Computed values

NbCo2Ga [I4/mmm] | DFT (r2SCAN) | density of states within about 0.4 eV of the Fermi energy: 0.258 states/eV per atom | spin polarization near EF: 74.90 % | Γ-point frequency of the computational cell's topmost phonon branch: 257.0 cm^-1 | largest local spin magnetic moment μ_spin: 1.169 Bohr magnetons